First-principles data

MgTiAg4 (space group Cmmm) (-0.75% uniaxial strain along [100]) was studied in HSE06, where its average volume per atom equals 17.2 Å3/atom.
Within PET-MAD-S 1.6 (machine-learned potential), In4Ga2Sb3As3 (space group P-4m2) is found to have an average volume per atom of 29.6 Å3/atom.
Co2NiCu (space group P4mm) was studied in r2SCAN, where its average volume per atom equals 10.9 Å3/atom.
Within r2SCAN+SOC, Mn3N2 (space group I4/mmm) (remark: not the ground state) is found to have a net magnetic moment μ of 1.77 μB/atom.